First-principles data

Mn<sub>2</sub>YGeSi (space group I4mm) was studied in DFT-r2SCAN, where its maximum local magnetic moment equals 3.36 Bohr magnetons, its saturation magnetic polarisation J$_{s}$ equals 0.00 T, its absolute spin polarisation at the Fermi level equals 0.00 % and its energy change from FM to the most stable non-FM ordering equals -44 meV per magnetic atom.
Within DFT-r2SCAN, monoclinic gallium titanium oxide Ga$_{2}$TiO$_{2}$ (space group No. 8) (remark: the magnetic order is undecided) is found to have a maximum local magnetic moment of 0.28 Bohr magnetons, a saturation magnetic polarisation J$_{s}$ of 0.04 T and an absolute spin polarisation at the Fermi level of 44 %.
trigonal chromium indium carbide Cr$_{2}$In$_{2}$C (space group No. 164) was studied in DFT-r2SCAN, where its maximum local magnetic moment equals 2.09 Bohr magnetons, its saturation magnetic polarisation J$_{s}$ equals 0.00 T, its absolute spin polarisation at the Fermi level equals 0.00 % and its energy change from FM to the most stable non-FM ordering equals -59.7 meV per magnetic atom.
Within DFT-r2SCAN, monoclinic yttrium germanide Y$_{7}$Ge (space group No. 12) is found to have a maximum local magnetic moment of 0.34 Bohr magnetons, a saturation magnetic polarisation J$_{s}$ of 0.00 T, an absolute spin polarisation at the Fermi level of 0.00 % and an energy change from FM to the most stable non-FM ordering of -15 meV per magnetic atom.
tetragonal iron copper germanide Fe$_{2}$CuGe (space group No. 139) was studied in DFT-r2SCAN, where its maximum local magnetic moment equals 2.79 Bohr magnetons, its saturation magnetic polarisation J$_{s}$ equals 0.00 T, its absolute spin polarisation at the Fermi level equals 0.00 % and its energy change from FM to the most stable non-FM ordering equals -11 meV per magnetic atom.
Within DFT-r2SCAN, CrV2O7 (space group C2/c) (remark: the magnetic order is undecided) is found to have a maximum local magnetic moment of 1.83 Bohr magnetons, a saturation magnetic polarisation J$_{s}$ of 0.24 T, an absolute spin polarisation at the Fermi level of 100 % and an energy change from FM to the most stable non-FM ordering of 1 meV per magnetic atom.
Within DFT-r2SCAN, hexagonal titanium vanadium nitride Ti$_{3}$V$_{2}$N$_{5}$ (space group No. 194) is found to have a maximum local magnetic moment of 1.14 Bohr magnetons, a saturation magnetic polarisation J$_{s}$ of 0.00 T, an absolute spin polarisation at the Fermi level of 0.00 % and an energy change from FM to the most stable non-FM ordering of -120 meV per magnetic atom.
Within r²SCAN+rVV10, RuNb2O7 (space group P21/c) is found to have a maximum local magnetic moment of 0.94 Bohr magnetons, a saturation magnetic polarisation J$_{s}$ of 0.00 T, an absolute spin polarisation at the Fermi level of 0.00 % and an energy change from FM to the most stable non-FM ordering of -86 meV per magnetic atom.
Within DFT-r2SCAN, tetragonal lithium magnesium iron germanide LiMg$_{7}$Fe$_{8}$Ge$_{8}$ (space group No. 99) is found to have a maximum local magnetic moment of 2.69 Bohr magnetons, a saturation magnetic polarisation J$_{s}$ of 0.61 T, an absolute spin polarisation at the Fermi level of 6 % and an energy change from FM to the most stable non-FM ordering of 8 meV per magnetic atom.
Within r²SCAN+U, monoclinic indium molybdenum oxide In$_{2}$MoO$_{5}$ (space group No. 9) (remark: the magnetic order is undecided) is found to have a maximum local magnetic moment of 1.19 Bohr magnetons, a saturation magnetic polarisation J$_{s}$ of 0.23 T and an energy change from FM to the most stable non-FM ordering of 0.0 meV per magnetic atom.
orthorhombic Co$_{2}$V$_{2}$O$_{7}$ (cobalt pyrovanadate) (space group No. 43) was studied in r²SCAN+U (remark: the magnetic order is undecided), where its maximum local magnetic moment equals 2.53 Bohr magnetons, its saturation magnetic polarisation J$_{s}$ equals 0.00 T and its energy change from FM to the most stable non-FM ordering equals 0.0 meV per magnetic atom.
Within DFT-r2SCAN, orthorhombic Ti$_{3}$Pt$_{5}$ intermetallic (space group No. 38) is found to have a maximum local magnetic moment of 0.36 Bohr magnetons, a saturation magnetic polarisation J$_{s}$ of 0.00 T, an absolute spin polarisation at the Fermi level of 0.00 % and an energy change from FM to the most stable non-FM ordering of -4.5 meV per magnetic atom.
triclinic copper scandium oxide CuSc$_{3}$O$_{6}$ (space group No. 2) was studied in DFT-r2SCAN, where its maximum local magnetic moment equals 0.08 Bohr magnetons, its saturation magnetic polarisation J$_{s}$ equals 0.00 T and its energy change from FM to the most stable non-FM ordering equals 2 meV per magnetic atom.
Within r²SCAN+U, MnCrOF2 (space group P1) is found to have a maximum local magnetic moment of 4.24 Bohr magnetons, a saturation magnetic polarisation J$_{s}$ of 0.00 T and an energy change from FM to the most stable non-FM ordering of -132 meV per magnetic atom.
cubic MnCd intermetallic (space group No. 221) was studied in DFT-r2SCAN (remark: the magnetic order is undecided), where its maximum local magnetic moment equals 4.16 Bohr magnetons, its saturation magnetic polarisation J$_{s}$ equals 1.32 T, its absolute spin polarisation at the Fermi level equals 40 % and its energy change from FM to the most stable non-FM ordering equals 1 meV per magnetic atom.
Within DFT-r2SCAN, monoclinic chromium molybdenum nitride Cr$_{2}$Mo$_{3}$N$_{6}$ (space group No. 8) is found to have a maximum local magnetic moment of 2.29 Bohr magnetons, a saturation magnetic polarisation J$_{s}$ of 0.00 T and an energy change from FM to the most stable non-FM ordering of -94 meV per magnetic atom.